{"formula": "ZnInGaS4", "sg": "P21/m", "case": "(001) surface", "xc": "r²SCAN+rVV10", "ionization potential (IP) [eV]": 7.02}